Computed values

Crystal, Space group, Case, Functional, Remark, Result
A15 Mo3Pt, -, "silicon incorporated on the platinum sublattice (Si_Pt), 1 in 8", DFT-r2SCAN, -, density of states within about 0.4 eV of the Fermi level 0.884 states/eV per atom
CsCl-type RhIn, Pm-3m, "tantalum incorporated on the rhodium sublattice (Ta_Rh), 6.25% Ta", DFT-PBEsol, -, density of states within about 0.4 eV of the Fermi level 0.537 states/eV per atom
Ta5Mo4, P-3m1, "Nb substituting for Ta (site 3 of 3), 1 in 20", DFT-PBEsol, -, density of states within about 0.4 eV of the Fermi level 0.780 states/eV per atom
LaYFe2CGe2, Cm, "neutral germanium vacancy defect (Vac_Ge) (site 1 of 2), 28-atom cell", DFT-PBEsol, -, density of states within about 0.4 eV of the Fermi level 0.660 states/eV per atom; spin polarisation near the Fermi level -7.06 %; net spin moment of the cell 1.814 μB; largest spin moment on one atom 1.269 μB
BaZnSn2, C2/c, "silver incorporated on the zinc sublattice (Ag_Zn), 1 in 8", AM05, -, density of states within about 0.4 eV of the Fermi level 0.315 states/eV per atom
Ba2CoPtO6, Fm-3m, "Fe substituting for Co, 1 in 4", r²SCAN+rVV10, not the ground state, density of states within about 0.4 eV of the Fermi level 0.428 states/eV per atom; spin polarisation near the Fermi level -80.25 %; net spin moment of the cell 21 μB; largest spin moment on one atom 3.905 μB
C15 TiCo2, -, -, vdW-DF2, -, density of states within about 0.4 eV of the Fermi level 1.604 states/eV per atom
Sc2NO, R-3m, -, r²SCAN+SOC, -, density of states within about 0.4 eV of the Fermi level 0.259 states/eV per atom
Ca2AuAg, Fm-3m, "neutral gold vacancy defect (Vac_Au), 32-atom cell", DFT-HSE06, -, density of states within about 0.4 eV of the Fermi level 0.562 states/eV per atom
Y-124 (Y-124), -, "lithium incorporated on the copper sublattice (Li_Cu) (site 1 of 2), 25% Li", r²SCAN+SOC, -, density of states within about 0.4 eV of the Fermi level 0.518 states/eV per atom
Sr3Pd, Cmcm, "hafnium incorporated on the strontium sublattice (Hf_Sr) (14-fold site), 1 in 18", DFT-PBEsol, -, density of states within about 0.4 eV of the Fermi level 0.849 states/eV per atom
tantalum disulphide (TaS2), R-3m, "ruthenium incorporated on the tantalum sublattice (Ru_Ta), 12.5% Ru", rVV10, -, density of states within about 0.4 eV of the Fermi level 0.380 states/eV per atom
YPd2Zn4, P42/mnm, -, optB88-vdW, -, density of states within about 0.4 eV of the Fermi level 0.378 states/eV per atom
ScTiCu4GaAl, P4/mmm, "lead incorporated on the aluminum sublattice (Pb_Al), 1 in 4", DFT-PBEsol, -, density of states within about 0.4 eV of the Fermi level 0.325 states/eV per atom
VPt3S8, P-3m1, "bismuth incorporated on the platinum sublattice (Bi_Pt) (site 1 of 2), 1 in 9", DFT (LDA), -, density of states within about 0.4 eV of the Fermi level 0.328 states/eV per atom; spin polarisation near the Fermi level 53.80 %; largest spin moment on one atom 1.200 μB
FeCo2PtNi4, P4/mmm, -, r²SCAN+rVV10, -, density of states within about 0.4 eV of the Fermi level 0.725 states/eV per atom; spin polarisation near the Fermi level -62.88 %; largest spin moment on one atom 3.149 μB